According to ωB97M-V/C-PCM//B3LYP-D4 with no outer waters, [Ru(H₂O)₆]³⁺(aq) + CH₄N₂S(aq) ⇌ [Ru(CH₄N₂S)(H₂O)₅]³⁺(aq) + H₂O (ligand, in any protonation state: thiourea) (remark: the same calculation in ωB97M-V/SMD missed its lab check) has a log10 of the complex formation constant at 25 °C of 12.1.
According to r2SCAN+rVV10, CO/Cu₂O(111), clean surface (coverage 0.81 per nm², intact) (remark: distant slab atoms move, so it may depend on the cell's size; the surface is metastable, as it has a lower form) has a d_min(C_ads-Cu_surf) of 1.78 Å and a largest change in C–O bond distance upon adsorption of 0.008 Å.
At the r2SCAN+rVV10 level, Ti-doped monoclinic HfO₂ (P21/c) with 6.25% of cation sites substituted (clamped to the polar phase's (111) plane at -1% biaxial strain, in its own lowest orientation, one quasi-random Hf30Ti2O64 cell) (remark: the monoclinic phase is strongly distorted) shows a mean Z* of Ti of 5.23 e, a mean Z* of Hf of 5.21 e and a mean Z* of O of -2.60 e.
According to RPBE//rev-vdW-DF2, the dissociation of adsorbed SiH₃SiH₂SiH₂ into adsorbed SiH₃SiH₂ and SiH₂ on Si-terminated hexagonal MoSi₂(101̄1) (remark: a bond is so stretched that an adsorbate may be little more than its pieces; the saddle has no imaginary mode on a rigid slab; a lower path, on which other bonds change too, may exist; the barrier may be far too high, as the path may not begin at the reactant's lowest pose) has an activation barrier relative to the adsorbed reactant of 0.38 eV.